Calculations on chalcopyrite CdGeP$_{2}$ (I$\bar{4}$2d) with DFT-r2SCAN yield an elastic stiffness c44 of 52.92 GPa, an ω$_{max}$(Γ) of the simulation cell of 382.9 1/cm, a Voigt-Reuss-Hill Poisson ratio ν$_{VRH}$ of 0.276, a v$_{L}$ (polycrystal) of 5.268 km s⁻¹, a transverse sound velocity v$_{t}$ of the polycrystalline aggregate of 2.932 km s⁻¹ and a Debye temperature (elastic) of 344.4 K. As measured, it has a Debye temperature of 340 K (chalcopyrite, calorimetric, 0 K value, low-temperature specific heat).
With DFT-r2SCAN, we obtain for In6PSb5 (C222) (+6.75% shear strain between [100] and [010]) (remark: without LO-TO splitting) a highest optical phonon frequency at Γ of 292 1/cm.
With TM, we obtain for Y$_{3}$InSc$_{4}$Te$_{4}$ (I4mm) an atomic volume of 25 Å³ per atom.
With AM05, we obtain for AlIn$_{3}$PAs$_{3}$ (Cm) (remark: doubtful: it includes the strain energy of another functional's geometry) a formation energy of -0.1 eV atom⁻¹.
With DD-RSH-CAM, we obtain for 3R delafossite YCuO$_{2}$ an absorption edge at α = 10 μm⁻¹ of 5.164 eV, an optical reflectance for 589 nm light of 10.77 %, a real part of the complex refractive index at 589 nm of 1.977, an extinction coefficient at 589 nm of 0.000, a real part of the complex refractive index at 193 nm of 1.319 and an extinction coefficient at 193 nm of 1.246.
Calculations on MgLaCu$_{2}$ (Fm$\bar{3}$m) with DFT-PBEsol (remark: without LO-TO splitting) yield a highest optical phonon frequency at Γ of 206 1/cm.
Calculations on FeB-type HfSi (Pnma) (P = 7.5 GPa) with DFT-r2SCAN (remark: without LO-TO splitting) yield a highest optical phonon frequency at Γ of 443 1/cm.
With DFT-r2SCAN, we obtain for BaTa$_{2}$O$_{6}$ (P$\bar{3}$1m) ((11$\bar{2}$0)-plane biaxial strain: -1.5%) (remark: without LO-TO splitting) a highest optical phonon frequency at Γ of 779 1/cm.
Calculations on ScTlSnBr6 (P312) (+1.5% uniaxial strain along [1-100], other dimensions held) with DFT-r2SCAN yield a ΔE vs. the undeformed cell of 0.732 meV atom⁻¹ and a uniaxial stress (+ tensile, − compressive) of 0.428 GPa.
Calculations on MgYZn2Ga (I-4m2) with DFT (LDA) yield a density of states N(E) averaged over approximately E$_{F}$ ± 0.2 eV of 0.449 states/eV per atom.
Calculations on Cu2VS4 (P-42m) (+2.4% biaxial strain in the (001) plane, other dimensions held) with optB88-vdW (remark: without LO-TO splitting) yield a highest optical phonon frequency at Γ of 448 1/cm.
With DFT-r2SCAN, we obtain for InAlS$_{2}$ (I4/mcm) a formation energy of -1.0 eV atom⁻¹.
With DFT-PBEsol, we obtain for ScAg$_{2}$InO$_{4}$ (P$\bar{3}$m1) (remark: without LO-TO splitting) a highest optical phonon frequency at Γ of 658 1/cm.
Calculations on KScO2 (R3m) with DFT-r2SCAN (remark: without LO-TO splitting) yield a highest optical phonon frequency at Γ of 532 1/cm.
With DFT-HSE06, we obtain for CdIn$_{2}$SiO$_{6}$ (R3) a calculated minimum direct band gap of 3.270 eV.
With DFT-PBEsol, we obtain for CsAgO$_{2}$ (C2/c) a polycrystalline shear modulus in the Voigt-Reuss-Hill approximation of 9.52 GPa, an E$_{Hill}$ of 25.47 GPa, a Voigt-Reuss-Hill Poisson ratio ν$_{VRH}$ of 0.338, a v$_{L}$ (polycrystal) of 2.870 km s⁻¹ and a transverse sound velocity v$_{t}$ of the polycrystalline aggregate of 1.419 km s⁻¹.
Calculations on Pt$_{8}$NiAg (P2/m) with DFT-HSE06 yield a total magnetic moment per atom of 0.5 μB/atom.
Calculations on Zn$_{2}$Cd$_{2}$STe$_{3}$ (C2) with DFT-HSE06 yield a calculated minimum direct band gap of 1.737 eV.
With DFT-r2SCAN, we obtain for V$_{2}$CuAl (I4/mmm) an atomic volume of 13 Å³ per atom.
Calculations on Co$_{2}$IrSi$_{3}$ (P4/mmm) (keeping the Ru$_{2}$IrSi$_{3}$ lattice) with DFT-r2SCAN yield an average nearest-neighbor distance of 2.521 angstrom and an average Co-site bond length (8 nearest neighbors) of 2.506 angstrom.
Calculations on Rb$_{3}$MoO$_{3}$F$_{3}$ (R3) with HSE06+BSE yield a binding energy E$_{bind}$ of the lowest momentum-direct exciton of 3.360 eV and a lowest bright exciton energy of 3.652 eV.
Calculations on Cu$_{4}$AlGaS$_{6}$ (Cm) ((001)-plane biaxial strain: -1.2%) with HISS yield an atomic volume of 18 Å³ per atom.
With PBEsol+D3(BJ), we obtain for AlN a calculated band-gap energy of 4.3 eV. In the lab, it shows a band gap of 6.2 eV (adamantine, 300 K).
With WC, we obtain for AlLaZnIn2 (I4mm) a density of states N(E) averaged over approximately E$_{F}$ ± 0.2 eV of 0.301 states/eV per atom.
Calculations on RbSrSb (P4/nmm) with DFT-PBEsol yield an atomic volume of 44 Å³ per atom.
With PBE0, we obtain for In3Ga2Al2Sb7 (R3m) a calculated minimum direct band gap of 0.973 eV.
Calculations on Cs$_{2}$K$_{2}$Mg$_{4}$SbAs$_{3}$ (I4mm) ((001)-plane biaxial strain: +1.5%, cell clamped out of plane) with PBEsol+D3(BJ) yield a calculated minimum direct band gap of 1.264 eV.
Calculations on Zn4SSe2Te (Pmm2) (+2.4% shear strain between [100] and [010]) with DFT-HSE06 yield an average nearest-neighbor distance of 2.463 angstrom, a minimum distance from Te to its nearest neighbors of 2.609 angstrom and a d$_{max}$ from Te to its first coordination shell of 2.611 angstrom.
Calculations on SnSi5 (I-4m2) with WC yield a polycrystalline shear modulus in the Voigt-Reuss-Hill approximation of 50.52 GPa, an E$_{Hill}$ of 125.2 GPa, an elastic stiffness c11 of 155.5 GPa, an elastic stiffness c12 of 29.42 GPa and an elastic stiffness c13 of 54.51 GPa.
With DFT (LDA), we obtain for Ga$_{3}$AlP$_{2}$As$_{2}$ (Fmm2) ([010]–[001] shear strain: +3.6%) a ΔE vs. the undeformed cell of 5.152 meV atom⁻¹ and a shear component of the stress tensor of 2.166 GPa.
Calculations on Sc$_{3}$ZrSn$_{2}$ (P$\bar{4}$m2) with DFT (LDA) yield a formation energy of -0.6 eV atom⁻¹.
With AK13, we obtain for Ca$_{2}$ZnO$_{3}$ (P$\bar{3}$m1) a harmonic average of the effective mass of holes over crystal directions of 1.050 mₑ.